Within HSE06, a C vacancy near the interface of nitrided SiO₂ on the polar faces of 4H-SiC (3.2 Å into the 4H-SiC from interface 2, the C face, (000-1), of 4H-SiC against nitrided SiO2, at a site bonded to 4 Si) (remark: one site in one model; includes a wider rearrangement of the stack; the carrier is trapped on other atoms nearby; involves a charge that breaks a bond of the interface's own; this method missed its lab check) is found to have a (+1/0) charge transition level above the VBM of 4H-SiC of 1.26 eV, a +1/0 ionization level below the CBM of 4H-SiC of 1.87 eV, a thermodynamic charge-state transition energy (+1/0) measured from the valence band top of amorphous SiO₂ of 3.57 eV, an E_CBM(a-SiO₂) − ε(+1/0) of 3.90 eV, a (0/-1) charge transition level above the VBM of 4H-SiC of 2.48 eV and a 0/-1 ionization level below the CBM of 4H-SiC of 0.66 eV.